[hybrid DFT (HSE06)] potassium thallium chloride K₂TlCl₃ (#71), biaxially strained by +0.5% in the (100) plane: longest Tl bond length in the first coordination shell = 3.255 angstrom, strain along the (100) plane normal = -0.427 %